DFT results

- MgIrRuCoC (space group Pmm2), 4 + 4 superlattice: DFT (PBEsol) average distance between Ir and its 2 nearest neighbours 2.024 angstrom